Relaxed structures from a DFT study of the reaction SiH2I2* → SiH2I* + I* on Si-terminated TaSi2(10-12) precovered with 7.9 CH3O per nm²

They can include metastable forms and reference structures, such as a clean host or a free molecule. Learned potentials proposed many of the starting structures, and made any amorphous part.

A slab (C12H36O12Si60Ta27), relaxed in rev-vdW-DF2 with the first 45 atoms held:
147
Lattice="14.3049 0 0 -4.6427 10.6756 0 0 0 25" pbc="T T F"
Si 10.787 1.638 6
Si 6.519 2.264 6.038
Si -0.298 5.197 6
Si 9.74 5.822 6.038
Si 2.923 8.755 6
Si -1.344 9.381 6.038
Si 13.721 0.529 6.488
Si 2.636 4.087 6.488
Si 5.857 7.646 6.488
Ta 8.317 0.564 6.88
Si 4.068 1.101 6.86
Ta 11.538 4.123 6.88
Si 7.289 4.66 6.86
Ta 0.454 7.681 6.88
Si 10.509 8.218 6.86
Ta 0.257 3.004 7.31
Ta 3.478 6.563 7.31
Ta 6.698 10.121 7.31
Ta 1.67 0.107 7.74
Ta 4.891 3.665 7.74
Ta 8.112 7.224 7.74
Si 9.069 3.049 7.759
Si -2.015 6.607 7.759
Si 1.205 10.166 7.759
Si 12.182 1.921 8.132
Si 1.098 5.48 8.132
Si 4.319 9.038 8.132
Si 6.761 2.045 8.581
Si 2.493 2.671 8.62
Si 9.981 5.604 8.581
Si 5.714 6.229 8.62
Si -1.103 9.162 8.581
Si 8.935 9.788 8.62
Si 9.695 0.936 9.069
Si -1.389 4.494 9.069
Si 1.831 8.053 9.069
Si 0.042 1.508 9.442
Si 3.263 5.067 9.442
Si 6.483 8.625 9.442
Ta 4.291 0.971 9.461
Ta 7.512 4.53 9.461
Ta 10.733 8.088 9.461
Ta 10.536 3.411 9.891
Ta -0.548 6.97 9.891
Ta 2.672 10.528 9.891
Ta 11.944 0.508 10.265
Si 5.048 3.438 10.334
Si 8.259 6.998 10.317
Ta 4.098 7.645 10.295
Si -2.835 10.579 10.323
Ta 0.887 4.076 10.394
Si 8.187 2.329 10.677
Si 11.404 5.878 10.682
Si 0.332 9.442 10.678
Si 2.831 2.416 11.14
Si 5.939 6.026 11.24
Si 1.732 6.697 11.156
Si 9.143 9.55 11.25
Si 12.776 3.105 11.274
Si 4.873 10.211 11.274
Si 5.66 1.356 11.639
Si 8.879 4.923 11.677
Si -2.22 8.474 11.718
Ta 3.48 4.953 12.032
Ta 6.704 8.547 12.008
Ta 0.173 1.391 12.054
Si -0.672 5.516 12.088
Si 10.361 1.917 12.156
Si 2.48 9.087 12.155
Ta 3.383 0.177 12.355
Ta 6.557 3.792 12.38
Ta 9.747 7.326 12.416
Ta 7.866 0.969 12.831
Ta 11.133 4.433 12.821
Ta 0.083 8.068 12.849
Si 12.121 0.255 12.877
Si 4.194 7.411 12.862
Si 1.58 3.323 13.097
Si 7.409 6.243 13.216
Si -3.622 9.942 13.212
Si -2.268 6.722 13.446
Si 1.476 5.836 13.451
Si 8.859 3.35 13.573
O 4.778 3.654 13.815
Si 0.953 10.503 13.792
Si 3.565 2.225 13.898
Si 5.204 9.197 14.031
O 9.879 8.727 14.236
Si -0.902 2.116 14.297
O 12.293 3.468 14.48
O 1.369 7.222 14.512
O 4.34 10.65 14.491
O -1.386 7.69 14.602
O 0.864 4.648 14.651
O 12.175 0.842 14.773
H 5.213 5.386 14.864
C 5.125 4.318 15.084
H 7.712 9.514 15.226
H 2.616 8.713 15.255
H 6.091 3.92 15.43
H 6.733 7.143 15.535
C 2.277 7.706 15.515
O 0.755 10.223 15.475
H 10.152 1.294 15.602
O 3.601 2.126 15.587
H 11.221 4.784 15.647
H 3.15 7.042 15.573
H 10.548 7.316 15.596
C 10.103 8.321 15.587
O 5.415 8.771 15.649
C 9.22 0.723 15.71
O -0.064 2.149 15.749
C 7.873 10.481 15.717
H 8.381 1.417 15.833
C 11.926 3.952 15.785
H 4.352 4.108 15.829
H 2.591 4.99 15.8
H 1.835 1.057 15.924
C 1.57 4.598 15.907
H -0.438 6.482 16.022
C -1.043 7.396 15.963
H 8.924 10.569 16.008
H 3.35 0.114 16.092
H 9.136 8.262 16.11
H -3.535 9.033 16.099
H 1.621 3.56 16.241
C 6.052 7.663 16.238
C 2.878 1.093 16.266
H 6.299 1.255 16.277
H -1.485 4.307 16.317
H -0.473 8.253 16.345
H 11.416 3.16 16.358
C 6.025 0.219 16.548
H 1.753 7.733 16.484
H 9.279 0.031 16.559
H 1.033 5.215 16.645
H 5.302 6.935 16.596
H -1.959 7.261 16.556
H 7.217 10.569 16.595
H 2.29 10.357 16.876
C -0.378 2.069 17.129
H 6.637 8.007 17.111
H 2.9 1.332 17.342
H 12.866 1.851 17.322
H 5.323 0.263 17.398
H 0.227 1.271 17.592
H -0.126 3.02 17.628
